Calculated properties

When the Si-H pair (Si_Hf–H_i) in hafnon (hafnium silicate) is calculated with HSE06 (remark: some electrons of Si_Hf–H_i(-3) may be the host's own; shallow levels aren't counted), the lowest stable charge is -3 e.

We ran HSE06 on Mg on Ti's site next to Y on Ti's site in anatase TiO2 in I41/amd (remark: shallow levels aren't counted) and found that its lowest stable charge is -3 e.